We ran r²SCAN+rVV10 on ZrHf$_{2}$S$_{6}$ (C2/m) and found that its highest phonon frequency is 345 cm-1, its highest longitudinal phonon frequency at gamma is 344 cm-1, its mean phonon frequency is 215 cm-1, its Debye temperature of the mean phonon frequency is 412 K, its widest phonon gap is 0 cm-1 and its zero point energy is 40.0 meV/atom.
We ran r²SCAN + SOC on hole-type charge carriers in PdCa$_{4}$O$_{6}$ (R$\bar{3}$c) and found that its Seebeck coefficient at 900 K (doping 1e+18 per cm³) is 853 μV/K, its Seebeck coefficient at 900 K (doping 1e+19 per cm³) is 654 μV/K, its Seebeck coefficient at 900 K (doping 1e+20 per cm³) is 456 μV/K and its Seebeck coefficient at 900 K (doping 1e+21 per cm³) is 258 μV/K.
We ran r2SCAN meta-GGA on Na$_{3}$ThP$_{3}$O$_{11}$ (P$\bar{1}$) (remark: without LO-TO splitting) and found that its highest zone-center phonon frequency is 1200 cm-1.
We ran r²SCAN+U on Ba3Fe3TaSi2O14 (P321) (at 600 K) and found that its lattice thermal conductivity (a) is 1.2 W/(m K), its lattice thermal conductivity (b) is 1.2 W/(m K) and its lattice thermal conductivity (c) is 1.6 W/(m K).